Calculated properties

Q: What does MACE-MPA-0 (machine-learned potential) give for BaAg₂Al (R3̄m)?
A: The Voigt–Reuss–Hill shear modulus is 19.32 GPa, the Young's modulus E in the Hill approximation is 49.27 GPa, the C11 is 84.08 GPa, the C12 is 30.85 GPa, the C13 is 13.34 GPa and the C33 is 56.78 GPa.

Q: What does HSE06 give for the (100) surface of WRhPtNi (I-4m2) (5.7 Å film)?
A: The theoretical E_gap is 0.0 eV.

Q: What does LDA give for Co2Pt2Ni5 (C2/m)?
A: The magnetic moment per atom is 0.8 Bohr magnetons per atom.

Q: What does HSE06 give for a (110)-oriented surface of Ag₃Br₂Cl₂ (P1̄) (9.2 Å film)?
A: The theoretical E_gap is 0.0 eV.

Q: What does BLYP give for the (11-20) surface of Sr2RhZn (R3m) (8.6 Å film) (remark: doubtful)?
A: The D(E) averaged from about 0.2 eV below to about 0.2 eV above E_F is 0.566 states/eV per atom.

Q: What does PBEsol give for Cr₄CoGaS₈ (F4̄3m) (remark: doubtful: the moment doesn't fit the electron count, so bands are partly filled on this k-mesh)?
A: The highest spin moment of any atom is 2.639 Bohr magnetons.

Q: What does MACE-MPA-0 (machine-learned potential) give for Nb₃V₅Pd (Imm2)?
A: The B_0 is 176 GPa.

Task: estimate the HISS result for a neutral Cu vacancy (site 1 of 3) in Ti5Cu3Al2 (P3m1) (40-atom cell).
Answer: D(E) averaged from about 0.4 eV below to about 0.4 eV above E_F 0.499 states/eV per atom

Q: What does HSE06 give for a neutral N antisite on the C site (site 1 of 2) in Ti₂CN (P1̄) (24-atom cell)?
A: The D(E) averaged from about 0.4 eV below to about 0.4 eV above E_F is 0.271 states/eV per atom.

Q: What does r²SCAN give for Sc₃GeS₂ (Immm)?
A: The mean atomic volume is 19 A^3/atom.

Q: What does LDA give for the (100) surface of AgBiSTe (P4/nmm) (11.7 Å film)?
A: The D(E) averaged from about 0.2 eV below to about 0.2 eV above E_F is 0.073 states/eV per atom.

Q: What does LDA give for a (010) slab of AgInTiS₃ (about 8 Å thick (on the ordered crystal's own axes), with Tl for the outermost In)?
A: The theoretical E_gap is 0.0 eV.

Q: What does HSE06 give for a (100)-oriented surface of Ca₃Ag₂F₈ (P2/m) (13.3 Å film)?
A: The CBM depth below vacuum is 3.0 eV.

Task: estimate the MS-PBEl result for a (101̄0)-oriented surface of ZrNi₃Ge₂ (P6₃/mmc) (10.3 Å film).
Answer: work function 4.5 eV

Task: estimate the BLYP result for cubic titanium trialuminide (remark: doubtful: it includes the strain energy of another functional's geometry).
Answer: formation energy per atom -0.4 eV/atom
Experimentally, TiAl3 (DO22, I4/mmm) has a formation enthalpy of -146.4 kJ/mol, or -0.3793 eV/atom (298 K).

Task: estimate the r²SCAN result for La₂Ag₂O₅ (C2/m).
Answer: D(E) averaged from about 0.4 eV below to about 0.4 eV above E_F 0.213 states/eV per atom